1. monoclinic manganese pyrovanadate (space group C2/m), (010) facet, thickness t = 4.3 Å: LDA mean nearest-neighbour distance 1.753 Å, vertical distance between the film's topmost and bottommost nuclei 2.856 Å, shortest interatomic distance d_min 1.687 Å
2. Al2PAs (space group R3m), (11-20) surface, 3.9 Å film: HSE03 calculated min. direct gap 2.743 eV
3. orthorhombic Co₂PtNi (space group Pmmm), neutral nickel antisite on the cobalt site, 32-atom supercell, elemental reference states: PBEsol defect formation enthalpy ΔHf -0.02 eV
4. monoclinic Pd₃PtGe₂Si₂ (space group Pm): PBEsol N(E) within ~0.4 eV of EF 0.290 states/eV per atom
5. α-MoO3 (space group Pnma), sheet, 2 layers: vdW-DF2 IP 8.66 eV; vs measured: MoO3 (Pnma): ionisation energy = 9.5 eV
6. Mg2Ge2C2SeS (space group Fmm2): PET-MAD-S 1.6 (machine-learned potential) bulk elastic modulus 85 GPa
7. Nb₄S₄TeSe₃, free-standing 2D crystal: PBEsol (remark: doubtful) E_vac − EF 5.75 eV
8. tetragonal BaTeS₂ (space group P-42₁m), (100) facet, thickness t = 14.4 Å: HSE06@PBE calculated energy band gap 2.04 eV
9. hexagonal AlCu (space group P-6m2), (11-20) facet, thickness t = 6.9 Å: PBEsol N(E) within ~0.2 eV of EF 0.353 states/eV per atom
10. GaBNAs (space group P-6m2): PBE+D3(BJ) unit-cell parameter a 3.292 Å, length of lattice vector c 6.723 Å, density 4.460 g/cm3, mean nearest-neighbour distance 1.901 Å, mean nearest-neighbour (NN) distance of gallium for a coordination number of 3 1.901 Å
11. cubic rubidium bromide (space group Pm-3m): PBEsol calculated energy band gap 4.32 eV; vs measured: RbBr (rock salt, Fm-3m): band gap = 7.2 eV (mostly low-temperature values)
12. monoclinic Ta₂MoReS₈ (space group Cm), free-standing 2D crystal, thickness 1 layer: r²SCAN+rVV10 E_vac − EF 5.61 eV